DFT results

compound & symmetry & method & result \\
\hline
Zr$_{3}$TaNi$_{2}$ & Fmm2 & r²SCAN & zirconium 4d density of states at the Fermi energy per eV per zirconium atom 0.83; tantalum 5d density of states at the Fermi energy per eV per tantalum atom 1.00; nickel 3d density of states at the Fermi energy per eV per nickel atom 0.29 \\
Sc$_{4}$Fe$_{3}$Al$_{16}$ & P4/mmm & r²SCAN & scandium 3d density of states at the Fermi energy per eV per scandium atom 0.46; iron 3d density of states at the Fermi energy per eV per iron atom 0.86; aluminum 3p density of states at the Fermi energy per eV per aluminum atom 0.18 \\